[r2SCAN+rVV10] monoclinic AlGa2N3 (Cm, monoclinic), Cm ordering, 50% unlike pairs (remark: doubtful: it includes the strain energy of another functional's geometry): relative energy vs. the Cm ordering with 44% heteroatomic pairs = -2.284 meV/atom
[HSE06] Ba4Hg2AsP3 (P1), Cm order with 31% unlike pairs: relative energy vs. the Cm ordering with 44% heteroatomic pairs = 6.805 meV/atom